Simulation summary

rutile tin dioxide (#136), Ga_{Sn}, charge 0, spin 1/2, about C2v symmetry, nucleus: Sn with 6 O at 2.02 to 2.19 Å, 2.19 Å from the atom with the most spin, mean of 2 alike | r2SCAN on HSE06 geometries (remark: the isotropic part lacks core polarization) | a_iso(¹¹⁹Sn): 135 MHz | axial component b of the tin-119 hyperfine tensor (A∥ = A_iso + 2b): 5.82 MHz
c-silicon, H_{i}–Sn_{Si} pair, charge 0, spin 1/2, about C3v symmetry, nucleus: Sn with 4 Si at 2.55 to 2.83 Å, part of the defect and with the most spin | r2SCAN on HSE06 geometries (remark: this charge is never the stable one; sensitive to the k-mesh; the isotropic part lacks core polarization) | a_iso(¹¹⁹Sn): -1350 MHz | axial component b of the tin-119 hyperfine tensor (A∥ = A_iso + 2b): -255 MHz